Simulation summary

RPBE on rescaled r²SCAN geometries run on RhAl in Pm3̄m, No. 221, free-standing (110) nanofilm (thickness 0.63 nm), 3 atomic planes, ordered array of 8 F adatoms per nm² on the upper surface (remark: this method missed its lab check on elements' work functions) finished: mean work function φ (upper and lower surfaces) = 5.61 eV
r²SCAN+rVV10 run on one Rh atom adsorbed on suspended graphene with an SW(55-77) defect, adsorbed state, 72-atom supercell of the sheet (remark: the atom heals the defect) finished: work function of the atom-bearing side = 4.13 eV